Compound & Space group & System & Method & Distance from the F atom to its nearest neighbour, O (charge -1) [Å] \\
\hline
hexagonal La2O3 & P-3m1 & interstitial F & DD-RSH-CAM & 2.57 \\